Simulation summary

| formula | space group | case | method | surface formation energy [J m-2] |
|---|---|---|---|---|
| AlB2-type VB$_2$ | P6/mmm | (10$\bar{1}$1)-oriented surface, 11.7 Å film | PBEsol | 2.45 |
| rhombohedral ordered ZnS$_{0.4}$Se$_{0.2}$Te$_{0.4}$ | R3m | (11$\bar{2}$0)-oriented surface, 8.1 Å film | Stillinger-Weber (force field) | 0.82 |